Simulation summary

Within HSE06 on r2SCAN geometries, an O atom (bonded to 2 In and 1 Zn; 3.22 Å from the defect) at an O vacancy (charge +2; the missing O was bonded to 3 In; nearest metals In at 2.3 Å, In at 2.5 Å, In at 3.0 Å, In at 3.2 Å and In at 3.5 Å) in amorphous In-Ga-Zn oxide (In:Ga:Zn = 10:1:1) (remark: such values missed their lab check; a learned potential made the glass) is found to have a ¹⁷O QCC (C_Q) of 4.75 MHz.
Ni on In's site in bixbyite In2O3 (Ia-3) (charge -1, spin 1, on the In site with 6 O at a mean 2.18 Å, about S6 symmetry, nucleus: In with 6 O at 2.11 to 2.25 Å, 3.81 Å from the atom with the most spin, mean of 6 alike) was studied in DD-PBE0 on HSE06 geometries, where its ¹¹⁵In nuclear quadrupole coupling constant equals 136 MHz and its Voronoi atomic spin population ρ equals 0.002 electrons.
Within harmonic transition-state theory on rev-vdW-DF2, the reaction Ru(Me-amd)2(CO)2* + O* → Ru(CH3NC(CH3)NCH2)(Me-amd)(CO)2* + OH* on Ru(10-11) (Me-amd: N,N'-dimethylacetamidinate) (remark: this method missed its lab check on barriers; a lower path, on which other bonds change too, may exist) is found to have a log10 of the forward reaction rate per site in s⁻¹ at unit coverages and 200 °C of -1.8, a log10 of the forward reaction rate per site in s⁻¹ at unit coverages and 300 °C of 0.7, a log10 of the forward reaction rate per site in s⁻¹ at unit coverages and 400 °C of 2.4 and a common logarithm of the rate constant of the back reaction in s⁻¹ per site, at 300 °C and unit coverages of 0.9.
The 96 O atoms in low-density amorphous InGaZnO4 (5.53 g/cm³) (melt-quench model no. 8, without defects) was studied in r2SCAN with semicore states (remark: such values missed their lab check; a learned potential made the glass), where its all-site mean magnitude of C_Q (e²qQ/h) for ¹⁷O equals 3.99 MHz, its magnitude of the ¹⁷O quadrupole coupling constant C_Q averaged over the 57 atoms with 3 metal nearest neighbors equals 4.94 MHz and its magnitude of the ¹⁷O quadrupole coupling constant C_Q averaged over the 39 atoms with 4 metal nearest neighbors equals 2.60 MHz.
HCl adsorbed on amorphous Si3N4 with 4.3 NH2 and 4.3 NH per nm² (coverage 0.86 per nm², intact) was studied in rev-vdW-DF2//r2SCAN+rVV10 (remark: not checked against measurements; one small patch, and a learned potential made the glass; the surface is metastable, as it has a lower form; at best metastable, as a reacted form is lower in r2SCAN+rVV10), where its adsorption energy, negative when adsorption is favourable equals -0.23 eV.
Within r2SCAN-D4//ωB97X-D3(BJ), the gas-phase dissociative electron attachment e⁻ + InHMeCl → InHMe + Cl⁻ (remark: not checked against measurements) is found to have a thermodynamic threshold energy at 0 K of 0.66 eV.
Within r2SCAN, the Σ29 (520)[001] symmetric tilt grain boundary in fluorite CoSi2 (remark: not checked against measurements) is found to have a GB energy of 1.28 J/m2 and an interfacial excess volume per unit area of 0.24 Å.
Within r2SCAN+rVV10, an O atom (in C13H17HfO4; bonded to C and O; one of 2 alike) of the adsorbed product of the step O-Hf(MeCp)2(OMe)* + O3 → O-Hf(MeCp)(OMe)(MeCpO3)* (earlier: Hf(MeCp)2Me(OMe) binds at O-H and loses Me as CH4) on α-cristobalite SiO2(101) with 4.9 Q³ silanols/nm² (0.61 nm⁻² coverage) (remark: the product may have lower forms) is found to have an internuclear distance of the oxygen-carbon bond of 1.44 Å, a bond length d(O-O) of 1.45 Å and a z − z(top heavy atom of the adsorbate-free surface) of 1.0 Å.
Within PBE0-D3(BJ), the gas-phase reaction NiCp(allyl) → Ni(allyl) + Cp is found to have a shortest Ni-C distance to the leaving group in the reactant geometry of 2.065 Å, a maximum Ni-C distance to the leaving ligand in the reactant of 2.161 Å, a Wiberg-Mayer bond order to the leaving group (total) of 0.86, a total Bader charge of the departing ligand in the reactant complex of -0.36 e and a vertical electronic dissociation energy (unrelaxed fragments) of 408 kJ/mol.
The initial uptake of bis(cyclopentadienyl)dihydridomolybdenum after the inhibitor acetylacetone (enol) (100 Pa; a layer with a one-molecule gap in each cell wherever it stays) on bare Mo(110) versus amorphous SiO2 with 4.1 OH per nm² (precursor at 10 Pa) was studied in transition-state theory on rev-vdW-DF2//r2SCAN+rVV10 (no better than guessing on published processes) (remark: this method missed its lab check on sticking probabilities; first steps on ideal surfaces, not a film's selectivity; one patch of a glass that a learned potential made; the limits are for a further step that takes 1 s or no time; the slab has a lower form; this approach missed its lab check on selectivity; uptake on Mo(110) may be too high; uptake on SiO2 may be too high), where its log10 uptake-rate ratio, Mo(110) over SiO2, at 150 °C (lower bound) equals -14.7, its log10 uptake-rate ratio, Mo(110) over SiO2, at 250 °C (lower bound) equals -12.0, its upper bound on log10 of the uptake-rate ratio, Mo(110) to SiO2, at 150 °C equals -11.7 and its upper bound on log10 of the uptake-rate ratio, Mo(110) to SiO2, at 250 °C equals -9.6.
Within PBEsol + harmonic transition-state theory on rescaled r2SCAN geometries and vibrations, F migration by the interstitial mechanism in Ir (Fm-3m) (under 1 bar of F2, as if the solution stayed dilute and no compound formed) (remark: not checked against measurements) is found to have a log10 P (permeability in atoms/m/s, T = 100 °C) of -61.4, a log10 P (permeability in atoms/m/s, T = 400 °C) of -25.8 and a log10 P (permeability in atoms/m/s, T = 800 °C) of -9.3.
Within G0W0 from r2SCAN + r2SCAN relaxation energies, Al at an interstitial site in monoclinic B4C (boron carbide) (Cm) (remark: a lower state may be missing; a charge may not be stable; the host's gap may be too narrow; not converged with the cell's size; not checked against measurements) is found to have a (+2/+1) CTL above the VBM of 1.54 eV.